Simulation summary

Calculations on the reaction O-H* + Hf(MeCp)2Me2 → O-Hf(MeCp)2Me* + CH4 (Hf(MeCp)2Me2 = dimethylbis(methylcyclopentadienyl)hafnium) at a full inhibitor layer of bis(dimethylamino)dimethylsilane (bound by SiMe2(NMe2)2 + H* → SiC4H12N* + C2H7N; 2.1 per nm²), less one molecule per cell, on amorphous SiO2 with 4.1 OH per nm² (1.45 nm² cell, gas at 10 Pa) with transition-state theory on ωB97M-V//r2SCAN+rVV10 (remark: not checked against measurements; one patch of a glass that a learned potential made; the reference layer relaxed to a lower form; the slab has a lower form; with estimated vibrations) yield an Arrhenius activation energy for reaction from the adsorbed state (250 °C) of 0.89 eV, a log10(k/s⁻¹) from the adsorbed state at 250 °C of 3.3, a log10 of the back-reaction rate constant in s⁻¹ at 250 °C of -10.3 and a log10 of the reactive sticking coefficient at 250 °C of -6.1.